{"compound": "low-density amorphous structure of InGaZnO₄ at 5.24 grams per cubic centimetre", "system": "Zn atom (bonded to 4 O; 3.91 Å from the defect) at interstitial H (charge -1; as H on metal; nearest metals In at 1.9 Å, In at 2.1 Å, Ga at 3.1 Å, Zn at 3.3 Å and Zn at 3.5 Å)", "method": "DFT-r2SCAN", "remark": "such values missed their lab check; a learned potential made the glass; usually not the lowest form at this charge", "QCC C_Q for Zn-67 [MHz]": 22.6, "EFG tensor asymmetry": 0.56}
{"compound": "a-InGaZnO (In:Ga:Zn = 1:3:6)", "system": "Zn atom (bonded to 4 O; to 5 O without the defect; 3.91 Å from the defect) at interstitial H (charge -1; as a hydroxyl; nearest metals Zn at 2.4 Å, Zn at 2.4 Å, In at 2.6 Å, Zn at 2.7 Å and Zn at 2.7 Å)", "method": "LAK on r²SCAN geometries", "remark": "such values missed their lab check; a learned potential made the glass; metals trap two of the electrons, and in HSE06 such forms are almost never as stable as charge +1", "QCC C_Q for Zn-67 [MHz]": 18.5}
{"compound": "a-InGaZnO (In:Ga:Zn = 4:2:3)", "system": "Zn atom (bonded to 4 O and 1 H; to 4 O without the defect; 2.17 Å from the defect) at an O vacancy holding two H (charge 0; as two H on metals; the missing O was bonded to 3 In; nearest metals In at 1.9 Å, In at 2.2 Å, In at 2.3 Å, Zn at 2.9 Å and Zn at 3.2 Å)", "method": "HSE06 on r²SCAN geometries", "remark": "such values missed their lab check; a learned potential made the glass", "QCC C_Q for Zn-67 [MHz]": 24.4}
{"compound": "amorphous In-Zn oxide (In:Zn = 1:3)", "system": "Zn atom (bonded to 4 O; 2.64 Å from the defect) at interstitial H (charge +1; as a hydroxyl; nearest metals Zn at 2.5 Å, In at 2.6 Å, Zn at 2.6 Å, Zn at 2.6 Å and Zn at 2.6 Å)", "method": "LAK on r²SCAN geometries", "remark": "such values missed their lab check; a learned potential made the glass", "QCC C_Q for Zn-67 [MHz]": -17.7}